Computed values

When Ca2ZnSb2 [Pnma, orthorhombic] is calculated with r2SCAN+rVV10, the volume is 27.7 Å^3/atom. We ran r2SCAN+rVV10 on Sn5Se4S [C2/m] and found that its volume is 26.3 Å^3/atom. When V2CrNi6 [C2/m, monoclinic] is calculated with DFT-r2SCAN, the volume is 11.2 Å^3/atom. We ran DFT-r2SCAN on Ca2PdAu [Fm-3m] and found that its volume is 22.6 Å^3/atom.